Simulation summary

Formula & Space group & Method & Remark & Highest zone-center phonon frequency [cm-1] \\
\hline
CrIr2Rh & I4/mmm & PBEsol & without LO-TO splitting & 256 \\
IrRhAl4 & C2/m & MACE-MPA-0 (machine-learned potential) & without LO-TO splitting & 418 \\
MgCd2Cl6 & C2/m & SevenNet-l3i5+D3(BJ) (machine-learned potential) & without LO-TO splitting & 287 \\
ZrTa5Mo6 & Immm & PET-OMat-S (machine-learned potential) & without LO-TO splitting & 234 \\
Zn3SeTe2 & P63mc & Stillinger-Weber (force field) & without LO-TO splitting & 310 \\
HgSnS & P21/m & PBEsol & without LO-TO splitting & 238 \\
ScIrGa & Pnma & PBEsol & without LO-TO splitting & 261 \\
MgAu6Zn5 & Immm & PBEsol & without LO-TO splitting & 255 \\
Mn5Si & P-62m & r2SCAN & without LO-TO splitting & 424 \\
MgScCu2 & Fm-3m & PBEsol & without LO-TO splitting & 278 \\
Ca3RhCu & Pmmn & PET-OMat-S (machine-learned potential) & without LO-TO splitting & 218 \\
Fe2PtNi & R-3m & EAM (force field) & without LO-TO splitting & 279 \\
BaPdCuGa & R3m & MACE-MPA-0 (machine-learned potential) & without LO-TO splitting & 175 \\
Au3Al2 & R-3m & PBEsol & without LO-TO splitting & 315 \\
FeIr2Ni8 & C2/m & PBEsol & without LO-TO splitting & 272 \\
AgCoF4 & Cmmm & PBEsol & not the ground state; without LO-TO splitting & 521 \\
Ti4TaFe5 & P4/mmm & EAM (force field) & without LO-TO splitting & 268 \\
Mg2NiCu & Fm-3m & EAM (force field) & without LO-TO splitting & 286 \\
Hf5Zr2N2 & C2/m & PBEsol & without LO-TO splitting & 544 \\
PbCdSnTe3 & Imm2 & PET-OMat-S (machine-learned potential) & without LO-TO splitting & 109 \\
TiIr4Al5 & P4/mmm & PBEsol & without LO-TO splitting & 446 \\
CoPTe & Pmn21 & PBEsol & without LO-TO splitting & 375 \\
Tl3SeF & P21/m & PBEsol & without LO-TO splitting & 229 \\
CuIn2Sb2 & P21/c & PBEsol & without LO-TO splitting & 178 \\